{"formula": "YZnSiN₃", "sg": "Cc", "xc": "DFT-PBEsol", "remark": "doubtful", "hole mass (harmonic mean over directions) [m_e]": 1.578}